Computed values

Crystal, Space group, Case, Theory, Remark, Surface energy [J/m2]
MoCr₈(101) surface, "I4/mmm, no. 139", 10.8 Å film, PET-OMat-S (machine-learned potential), -, 3.3
Zr₃Ti₂Ag(110) surface, "P4/mmm, no. 123", 8.7 Å film, EAM (force field), -, 1.5
Au₆Ag₂Ge(110) surface, "Cmmm, no. 65", 13.8 Å film, HSE06, doubtful: it includes the strain energy of another functional's geometry, 0.8
AuSnAs(100) surface, "C2, no. 5", 13.3 Å film, HSE06, doubtful: it includes the strain energy of another functional's geometry, 0.5
Ti₂CAs(11-20) surface, "R-3m, no. 166", 9.5 Å film, PET-OMAD-S (machine-learned potential), -, 2.2
CuAlF₆(11-20) surface, "R-3, no. 148", 9.7 Å film, SOGGA, doubtful: it includes the strain energy of another functional's geometry, 0.7
NiAs-type MgSe(10-10) surface, "P6₃/mmc, no. 194", 10.0 Å film, WC, doubtful: it includes the strain energy of another functional's geometry, 0.7
Ga₃NPAs(010) surface, "Imm2, no. 44", 7.4 Å film, HSEsol, doubtful: it includes the strain energy of another functional's geometry, 0.7
AuAg, Pmma, "(100) surface, 11.9 Å film", r2SCAN, -, 0.9
EuHg₃(0001) surface, "P6₃/mmc, no. 194", 5.0 Å film, PET-OMat-S (machine-learned potential), not the ground state, 0.4
Mg₄La₂PtAg(110) surface, "Amm2, no. 38", 7.8 Å film, HSE06, doubtful: it includes the strain energy of another functional's geometry, 1.1
Ca2Ir2GaAl, C2/c, "(001) surface, 4.2 Å film", SG4, doubtful: it includes the strain energy of another functional's geometry, 1.2